Compound & System & Theory & Remark & Result \\
\hline
Y-doped anatase TiO2 with 2 Y substituting for Ti and 1 oxygen vacancy per 24 formula units & lowest-energy arrangement found, stress-free, space group Pm, axes of the ideal anatase cell with a ≤ b, single domain at 0 K, clamped strain & DFT (LDA) & the same calculation in r2SCAN+rVV10 missed its lab check; a very soft mode makes the permittivity uncertain along one axis; functionals disagree over twofold along one direction & mean zero-frequency dielectric permittivity ε(0) 94.4; static relative permittivity along the a axis 47.0; static relative permittivity along the b axis 211; total (ionic + electronic) dielectric constant in the c direction 24.7 \\
bare TiSi2 (001) substrate (C54 phase) & surface Ti atom (bonded to 6 Si, and to O of the adsorbate; 0.1 Å below the adsorbate-free surface's top heavy atom) beside reacted Mo(CO)6 (split into C6MoO5 (on Si and Ti) and O (on Si and Ti)), adsorption density 0.64 nm⁻² & PBEsol ΔSCF on r2SCAN+rVV10 geometries & its lab check passed, but had no case like this; the thin slab distorts; the surface is metastable, as it has a lower form; other products may be lower & XPS chemical shift of Ti 2p3/2 from the substrate component 0.42 eV \\
bare m-HfO2(-111) surface & O atom (bonded to H and O; donating an H bond to O) of intact adsorbed H2O2, adsorption density 0.76 nm⁻² & PBEsol ΔSCF on r2SCAN+rVV10 geometries & its lab check passed, but had no case like this; at best metastable, as a reacted form is lower; less sure, as electrons probably drifted into a level that the hole pulls down & O 1s binding energy (referenced to the vacuum level of the adsorbate-free surface, calibrated to one measured line) 538.11 eV; XPS chemical shift of O 1s from the substrate component 2.46 eV \\
bare monoclinic WO3(001) & reaction H2S → SH* + H* (dissociative adsorption), 1.08 nm² cell & transition-state theory on rev-vdW-DF2//r2SCAN+rVV10 & r2SCAN+rVV10 missed its lab check on barriers & log10(k/s⁻¹) from the adsorbed state at 300 °C 3.9; log10(k/s⁻¹) from the adsorbed state at 400 °C 5.1 \\
gaseous SiClBrI2 & name: bromochlorodiiodosilane & G0W0@ωB97X-D3(BJ)//ωB97X-D3(BJ) & - & EB of occupied level 1 (numbered from the HOMO, degenerate levels grouped) 9.9 eV; EB of occupied level 2 (numbered from the HOMO, degenerate levels grouped) 10.2 eV; EB of occupied level 3 (numbered from the HOMO, degenerate levels grouped) 10.4 eV; EB of occupied level 4 (numbered from the HOMO, degenerate levels grouped) 10.8 eV; EB of occupied level 5 (numbered from the HOMO, degenerate levels grouped) 11.1 eV; EB of occupied level 6 (numbered from the HOMO, degenerate levels grouped) 11.5 eV \\
a-SiO2 with 4.1 F/nm² & ligand transfer F* + HBr → Br* + HF, which hands Br to a top Si atom (originally bonded to 3 O and 1 F), surface unit cell of 1.45 nm² & HSE06-D3(BJ)//r2SCAN+rVV10 & r2SCAN+rVV10 missed its lab check on barriers; one patch of a glass that a learned potential made; the surface is metastable, as it has a lower form & Ea from the adsorbed state 1.94 eV; transition-state energy vs. reactants at infinite separation 1.57 eV; reverse activation energy from the adsorbed products 1.20 eV; max_(i<j) (Ej − Ei) along the reaction path, including desorption 1.94 eV \\
bare tetragonal SrTiO3(001), SrO-ended & ordered monolayer of the sulfonic acid C6H6O3S (R-SO3H → RSO3* + H*, R = phenyl, H* on a surface anion) & rev-vdW-DF2 & not checked against measurements; a small difference, which magnifies errors & ΔE_rxn per additional molecule for a coverage change from 2.20 to 3.30 nm⁻² (exothermic if negative) -2.9 eV \\
fluorinated wz-ZnO(10-10) (11.9 F/nm²) with adsorbed H2 & molecular adsorbate, areal density 0.75 nm⁻² & r2SCAN+rVV10 & the surface is metastable, as it has a lower form & shortest nonbonded H···Zn distance between adsorbate H and surface Zn 3.03 Å; largest change in H–H bond distance upon adsorption 0.004 Å \\